Ta4AlGe (I422), (100) surface, 6.2 Å film | DFT-r2SCAN | work function: 3.83 eV
PdWP2 (P63/mmc), C substituting for P, 1 in 16 | DFT-HSE06 | density of states within about 0.4 eV of the Fermi level: 0.179 states/eV per atom
CaRhBi (Pnma), (100) surface, 7.3 Å film | PET-OMat-S (machine-learned potential) | surface energy: 0.60 J/m²
Mg2Ti3AlS8 (R-3m), neutral Al-on-Ti antisite, 28-atom cell, from the pure elements | DFT-r2SCAN | formation energy: 0.75 eV
Zr2TiGaC (Cmcm) | SevenNet-l3i5 (machine-learned potential) | shear modulus (Hill average): 47.44 GPa | Young's modulus (Hill average): 125.3 GPa | highest zone-centre vibration of the computed cell: 552.8 cm⁻¹ | energy of mixing from Ti3GaC and Zr3GaC in the Cmcm structure: 10.91 meV/atom | Poisson's ratio (Hill average): 0.320 | longitudinal speed of sound in a polycrystal: 5.408 km/s
ordered Hf0.25Zr0.75CoNiIn (P-43m) | DFT-r2SCAN | formation energy: -0.39 eV per atom
β-TaNO, Zr_{Ta}, 1 in 8 | DFT-HSE06 (remark: doubtful: it includes the strain energy of another functional's geometry) | substitution energy: 0.92 eV
Ag9Cu (C2/m) | r2SCAN+D3(BJ)-ATM (remark: doubtful: it includes the strain energy of another functional's geometry) | formation energy: 0.04 eV per atom
TiPd4Al3 (R-3m) | WC | computed band gap: 0.00 eV
Ti8ZnSb2(001) surface (C2/m), 12.7 Å film | DFT-HSE06 (remark: doubtful: it includes the strain energy of another functional's geometry) | surface energy: 1.59 J/m²
ordered Ni2BiSbAs0.5P1.5 (P1) | PET-OMat-S (machine-learned potential) | transverse speed of sound in a polycrystal: 2.239 km/s | elastic Debye temperature: 285.4 K
SiSb4Te7 (P-3m1), P substituting for Si, 1 in 4 | MACE-MPA-0 (machine-learned potential) (remark: doubtful: it includes the strain energy of another functional's geometry) | substitution energy: 0.47 eV
Y2Pd2In (P4/mbm), Cd_{Pd}, 1 in 12 | PET-OMat-S (machine-learned potential) | substitution energy: 1.33 eV
Sr4SnO6 (R-3c), neutral Sr_{i}, 44-atom cell, from the pure elements | DFT-r2SCAN (remark: doubtful) | formation energy: 4.06 eV
CoPdO3 (R-3), neutral V_{Pd}, 40-atom cell | DFT-r2SCAN | mean outward shift of the defect site's first shell of neighbours: -0.009 Å | largest shift of a host atom: 0.166 Å
BaAl2Ge2(101) surface (I4/mmm), 12.1 Å film | DFT (LDA) (remark: doubtful: it includes the strain energy of another functional's geometry) | surface energy: 0.89 J/m²